* clean (001)-oriented C54 TiSi₂ surface, F atom (bonded to C, and to Ti of the surface; F-C 1.33 Å, F-surface Ti 2.41 Å) of intact adsorbed hexafluorobutadiene, adsorbate coverage of 0.64 per nm²: PBEsol ΔSCF on r2SCAN+rVV10 geometries (remark: its lab check passed, but had no case like this; the thin slab distorts; the surface is metastable, as it has a lower form; at best metastable, as a reacted form is lower) F 1s binding energy (referenced to the Fermi level, calibrated to one measured line) 689.01 eV
* CH₃-functionalized a-SiO₂ with 4.1 Si-CH₃ sites per nm², F atom (bonded to Hf; F-Hf 1.90 Å; one of 2 alike) of intact adsorbed HfF4, adsorbate coverage of 0.69 per nm²: r2SCAN ΔSCF on r2SCAN+rVV10 geometries (remark: its lab check passed, but had no case like this; one small patch, and a learned potential made the glass) F 1s core ionization energy (relative to the vacuum level of the surface with no adsorbate, calibrated using one experimental peak) 689.80 eV
* (2×1)-reconstructed Si(100) surface with each dimer atom capped by one H, F atom (bonded to Si of the surface; one of 2 alike) of reacted F2 (split into 2 × F (on Si)), adsorbate coverage of 0.85 per nm²: HSE06 ΔSCF on r2SCAN+rVV10 geometries (remark: other products may be lower) F 1s core ionization energy (relative to the vacuum level of the surface with no adsorbate, calibrated using one experimental peak) 690.61 eV
* Ru(0001) (clean surface), F atom (in C2H6FSi; bonded to Si, and to Ru of the surface) of reacted SiMe3F (split into C2H6FSi (on Ru) and CH3 (on Ru)), adsorbate coverage of 0.99 per nm²: PBEsol ΔSCF on r2SCAN+rVV10 geometries (remark: its lab check passed, but had no case like this; other products may be lower) F 1s binding energy (referenced to the Fermi level, calibrated to one measured line) 685.14 eV